Computed values

According to HSE03, AlPO4 in P3_121 (on the lattice of FePO4) has a computed bandgap energy of 6.85 eV. Measurements on unstrained AlPO4 (phase not stated) find an optical gap of 8.1 eV.